bare β-Ga2O3(010), ordered monolayer of the sulfonic acid C8H18O3S (R-SO3H → RSO3* + H*, R = octyl, H* on a surface anion), 2.91 molecules per nm², 2 per cell by optB88-vdW on rev-vdW-DF2 geometries (remark: this kind of calculation missed its lab check; such changes were mostly too negative) => surface-dipole contribution to the work function change on coating (vacuum-level step, no band bending) -0.48 eV
hydroxylated monoclinic ZrO$_2$ (-111) with a bridging OH coverage of 4.5 per nm², ordered monolayer of the aminosilane C12H29NSi (O-H* + R-SiMe2(NMe2) → O-SiMe2R* + HNMe2, R = octyl), 2.25 molecules per nm², 1 per cell by optB88-vdW on rev-vdW-DF2 geometries (remark: this kind of calculation missed its lab check; such changes were mostly too negative; includes a rearrangement of the surface) => surface-dipole contribution to the work function change on coating (vacuum-level step, no band bending) 0.16 eV
adsorbate-free Ag(111) surface, ordered monolayer of the thiol C11H22S (R-SH → RS* + ½ H2, R = undec-10-enyl), 3.97 molecules per nm², 2 per cell by optB88-vdW on rev-vdW-DF2 geometries (remark: this kind of calculation missed its lab check; without the metal adatoms that real thiolates bind; such changes were mostly too negative; noisy by about 0.05 eV) => work function change upon coating -0.43 eV
bare (110)-oriented RuO$_2$ surface, ordered monolayer of the carboxylic acid C9H18O2 (R-COOH → RCOO* + H*, R = octyl, H* on a surface anion), 2.55 molecules per nm², 1 per cell by rev-vdW-DF2 (remark: this kind of calculation missed its lab check; r2SCAN+rVV10's magnetism here may be an artefact; such changes were mostly too negative; without spin, though the layer may be magnetic) => work function change upon coating -1.09 eV
adsorbate-free Ni(111) surface, ordered monolayer of the thiol C12H26S (R-SH → RS* + ½ H2, R = dodecyl), 4.81 molecules per nm², 1 per cell by BEEF-vdW on rev-vdW-DF2 geometries (remark: this kind of calculation missed its lab check; such changes were mostly too negative) => work function change upon coating -1.39 eV
bare TiC(100), ordered monolayer of the carboxylic acid C13H26O2 (R-COOH → RCOO* + ½ H2, R = dodecyl), 3.57 molecules per nm², 1 per cell by r²SCAN+rVV10 on rev-vdW-DF2 geometries (remark: this kind of calculation missed its lab check; such changes were mostly too negative) => work function change upon coating -0.39 eV
bare Ir(111), ordered monolayer of the thiol C6H6S (R-SH → RS* + ½ H2, R = phenyl), 4.49 molecules per nm², 2 per cell by BEEF-vdW on rev-vdW-DF2 geometries (remark: this kind of calculation missed its lab check; such changes were mostly too negative) => work function change upon coating -1.90 eV
bare Nb(110), ordered monolayer of the phosphonic acid C4H11O3P (R-PO(OH)2 → RPO3H* + ½ H2, R = butyl), 4.34 molecules per nm², 1 per cell by rev-vdW-DF2 (remark: this kind of calculation missed its lab check; such changes were mostly too negative) => work function change upon coating -2.34 eV